Calculated properties

Task: estimate the MS-PBEl result for Pt2Mo-type VNi2 (Immm).
Answer: DOS within ~0.2 eV of E_F 0.827 states/eV per atom and mean carrier speed at the Fermi energy 3.574 10⁵ m/s

Q: What does DFT (PBEsol) give for orthorhombic Fe-Co-Pd compound Fe₂CoPd (No. 65) (+1.5% (001) biaxial strain, out-of-plane dimension fixed)?
A: The DOS within ~0.2 eV of E_F is 0.742 states/eV per atom, the spin polarisation of the electronic states near the Fermi level is -59.41 %, the largest on-site spin moment is 2.840 Bohr magnetons, the strain energy is 7.126 meV/atom and the mean in-plane stress σ_∥ (positive = tensile) is 6.343 GPa.

Task: estimate the DFT (r2SCAN) result for AgInS2 (P3m1) (remark: doubtful: the average over energy may be far from the value at the Fermi level itself, and can even change the other way).
Answer: DOS within ~0.2 eV of E_F 0.142 states/eV per atom

Task: estimate the LDA+U result for orthorhombic tantalum oxide TaO₂ (No. 42).
Answer: DOS within ~0.2 eV of E_F 0.596 states/eV per atom and mean carrier speed at the Fermi energy 2.365 10⁵ m/s

Q: What does DFT-LDA give for monoclinic In-Sn compound In₅Sn₂ (No. 12) (+1% uniaxial strain parallel to [100]) (remark: doubtful)?
A: The DOS within ~0.2 eV of E_F is 0.454 states/eV per atom.

Task: estimate the DFT (PBEsol) result for monoclinic tantalum nickel arsenide Ta₂NiAs (No. 11) (+2% (100) biaxial strain, out-of-plane dimension fixed).
Answer: DOS within ~0.2 eV of E_F 0.549 states/eV per atom, strain energy 17.50 meV/atom and mean in-plane stress σ_∥ (positive = tensile) 9.003 GPa

Task: estimate the DFT (PBEsol) result for tetragonal Fe-Tl-Sn compound Fe₆TlSn (No. 123) (AFM, alternating (100) planes).
Answer: DOS within ~0.2 eV of E_F 1.238 states/eV per atom, spin polarisation of the electronic states near the Fermi level -0.51 %, largest on-site spin moment 2.586 Bohr magnetons and ΔE relative to the FM-initialized calculation 153.0 meV per Fe atom

Task: estimate the DFT (PBEsol) result for La3CdO (Pm-3m) (on the lattice of La3ZnO).
Answer: DOS within ~0.2 eV of E_F 0.683 states/eV per atom

Q: What does optB88-vdW give for orthorhombic TaTi₃CN (No. 38)?
A: The DOS within ~0.2 eV of E_F is 0.449 states/eV per atom.

Q: What does DFT (PBEsol) give for orthorhombic Ta-Au compound TaAu (No. 67)?
A: The DOS within ~0.2 eV of E_F is 0.712 states/eV per atom, the mean carrier speed at the Fermi energy is 4.783 10⁵ m/s, the VRH shear modulus G is 28.53 GPa, the polycrystalline Young's modulus (Hill) is 81.70 GPa, the Poisson's ratio (Voigt–Reuss–Hill average) is 0.432 and the polycrystalline longitudinal sound velocity is 3.610 km s⁻¹.

Experiment gives PtFe (CuAuI type, P4/mmm) an ordered moment of 2.8 μB (for Fe, 300 K, ordered, moment parallel to c, neutron diffraction).
Q: What does r2SCAN+SOC give for rhombohedral Pt-Fe compound PtFe (No. 166)?
A: The DOS within ~0.2 eV of E_F is 0.793 states/eV per atom, the largest on-site spin moment is 3.129 Bohr magnetons and the maximum on-site orbital magnetic moment (absolute value) is 0.077 Bohr magnetons.

Task: estimate the hybrid DFT (HSE06) result for monoclinic Cu₂Si₂PBi₃ (No. 5).
Answer: DOS within ~0.2 eV of E_F 0.054 states/eV per atom